## FrRb$_{2}$Br$_{3}$ (P-3m1, no. 164), (10-10) facet, 4.3 Å film
HSE06 results
mean distance to the nearest neighbour: 3.232 Å
distance between the film's outermost nuclei: 3.815 Å
shortest distance between two atoms: 3.116 Å

## CdHg7S4Se4 (Pm), Cu substituting for Hg (site 4 of 7), 1 in 14
HSE06 results
calculated widest gap near the Fermi level: 0.226 eV
calculated gap between filled and empty levels: 0.000 eV

## CaAl$_{4}$ (I4/mmm, no. 139)
r2SCAN results
density of states within about 0.4 eV of the Fermi level: 0.302 states/eV per atom

## ordered Mg$_{0.5}$Zn$_{0.5}$Ga$_{3}$ (P4/mmm, no. 123), neutral vacancy on the Ga sublattice (next to 8 Ga and 4 Mg), 32-atom cell
HSE06 results
density of states within about 0.4 eV of the Fermi level: 0.340 states/eV per atom

## ordered Ta$_{0.5}$Nb$_{2.5}$W (I4/mmm, no. 139), (100) facet, 11.4 Å film
HSE06 results
calculated band gap: 0.00 eV

## lead telluride (P6$_{3}$/mmc, no. 194), (11-20) facet, 9.0 Å film
LDA results
remark: doubtful: it includes the strain energy of another functional's geometry
surface energy: 0.45 J/m²

## strontium pyrophosphate (C2/m, no. 12)
r2SCAN results
mean electron effective mass: 0.51 electron masses

## Rh$_{3}$Zn$_{2}$Al (Cmmm, no. 65)
optB88-vdW results
density of states within about 0.4 eV of the Fermi level: 0.420 states/eV per atom

## CdZn$_{3}$S$_{3}$Te (Cm, no. 8), (010) facet, 9.9 Å film
r2SCAN results
electron affinity: 3.54 eV

## NaBaAgSnSe$_{4}$ (I-4, no. 82), Pb substitutional on Na, 1 in 4
PBEsol+D3(BJ) results
remark: doubtful: it includes the strain energy of another functional's geometry
substitution energy: 2.11 eV

## Sr$_{2}$Ca$_{2}$SO$_{3}$ (Imm2, no. 44)
LMBJ results
hole mass (harmonic mean over directions): 1.583 m_e

## FePd$_{2}$Cu (P4/mmm, no. 123), (110) facet, 3.8 Å film
PBEsol results
density of states within about 0.2 eV of the Fermi level: 0.938 states/eV per atom
spin polarisation near the Fermi level: -63.19 %
largest spin moment on one atom: 3.197 μB

## HfNb3Mo2N6 (P3m1), Bi substituting for Mo (site 2 of 2), 1 in 8
HSE06 results
density of states within about 0.4 eV of the Fermi level: 0.264 states/eV per atom

## Ta$_{6}$WC$_{7}$ (C2/m, no. 12)
LDA results
calculated band gap: 0.00 eV

## ScTe3 (Cmcm)
HSE06+D3(BJ) results
density of states within about 0.2 eV of the Fermi level: 0.172 states/eV per atom

## CdSnSiO$_{5}$ (C2/c, no. 15), neutral antisite Si on the Sn sublattice, 48-atom cell, from the pure elements
rev-vdW-DF2 results
remark: doubtful: it includes the strain energy of another functional's geometry
formation energy: -2.40 eV

## Hf$_{4}$C$_{3}$ (R-3m, no. 166), (10-11) facet, 5.6 Å film
r2SCAN results
density of states within about 0.2 eV of the Fermi level: 0.636 states/eV per atom

## ZrTiGeSi$_{3}$ (C222$_{1}$, no. 20)
MGGAC results
density of states within about 0.4 eV of the Fermi level: 0.344 states/eV per atom

## LuIr3B2 (P6/mmm), Sr substituting for Lu, 1 in 6
r²SCAN-L results
remark: doubtful: it includes the strain energy of another functional's geometry
substitution energy: 1.22 eV

## MAX-phase Zr$_{2}$InN
HSE06 results
calculated band gap: 0.00 eV

## V$_{5}$Cr$_{4}$ (I4/mmm, no. 139), (100) facet, 8.7 Å film
PBEsol results
density of states within about 0.2 eV of the Fermi level: 1.286 states/eV per atom

## Al2SbBi, (110) film, about 9 Å thick, with As for the outermost Bi
HLE17 results
calculated smallest direct gap: 1.478 eV

## Cd$_{2}$Hg$_{3}$ZnSe$_{6}$ (P3m1, no. 156), neutral vacancy on the Hg sublattice (site 2 of 3), 36-atom cell
AM05 results
remark: doubtful: the moment doesn't fit the electron count, so bands are partly filled on this k-mesh
calculated gap between filled and empty levels: 0.000 eV

## Pb$_{2}$SnSeTe$_{2}$ (P3m1, no. 156)
PBEsol results
formation energy: -0.39 eV per atom

## elpasolite-type K$_{2}$LiFeF$_{6}$, neutral vacancy on the K sublattice, 30-atom cell, from the pure elements
r²SCAN+rVV10 results
remark: doubtful: it includes the strain energy of another functional's geometry
formation energy: 6.24 eV

## CeNi2As2 (P4/nmm), (100) surface, 4.2 Å film
r2SCAN results
mean distance to the nearest neighbour: 2.412 Å
distance between the film's outermost nuclei: 2.808 Å
shortest distance between two atoms: 2.352 Å

## IrSn (P-3m1, no. 164)
r²SCAN+SOC results
density of states within about 0.4 eV of the Fermi level: 0.447 states/eV per atom

## ZrTi$_{2}$Se$_{6}$ (C2/m, no. 12), two-dimensional structure, 2 layers
rVV10 results
cleavage energy: 0.39 J/m²

## IrAlF$_{6}$ (R-3, no. 148), Rh substitutional on Ir, 1 in 4
HSE06 results
calculated widest gap near the Fermi level: 3.485 eV
calculated gap between filled and empty levels: 3.485 eV

## LaIrRhO$_{6}$ (P312, no. 149)
SOGGA results
remark: not the ground state
volume: 13.2 Å³ per atom

## Ga$_{7}$P$_{3}$AsSb$_{3}$ (Cm, no. 8), neutral O interstitial, 42-atom cell
r²SCAN+D3(BJ) results
calculated gap between filled and empty levels: 0.039 eV

## Be2GeSiAs2P2 (P1)
SCAN results
formation energy: -0.34 eV per atom